In experiments on HfO2 (phase not stated), the smallest direct gap is 5.9 eV. With GW (G0W0 from PBE), we obtain for anatase hafnium oxide a calculated smallest direct gap of 6.567 eV.

When unstrained SrTiO3 (cubic perovskite, Pm-3m) is measured, the smallest direct gap is 3.75 eV (Γ-Γ). With HSE06, we obtain for cubic SrTiO3 (space group Pm-3m) (+3% biaxial strain in the (001) plane, other dimensions held) a calculated smallest direct gap of 3.466 eV.

Calculations on hafnium silicate (HfSiO4) (space group I41md) with LDA yield a calculated smallest direct gap of 2.989 eV.

With r²SCAN+rVV10, we obtain for ordered Hf0.25Zr0.75O2 (space group P-42m) a calculated smallest direct gap of 4.786 eV.

With PBEsol, we obtain for CsAuBr2Cl (space group Cm) (at 1 GPa) (remark: doubtful: the gap is so narrow that the bands may be crossed or inverted) a calculated smallest direct gap of 0.149 eV.

Calculations on ordered Cd0.75Hg0.25S0.75Se0.25 (space group Pm) with B3PW91 yield a calculated smallest direct gap of 1.605 eV.

With PBEsol+D3(BJ), we obtain for Na3Li3Cl4I2 (space group P2/m) (-3% biaxial strain in the (100) plane) a calculated smallest direct gap of 2.981 eV.

With vdW-DF-cx, we obtain for ordered ZnS0.5Se0.5 (space group Pmn21) (+1.6% biaxial strain in the (010) plane) a calculated smallest direct gap of 1.575 eV.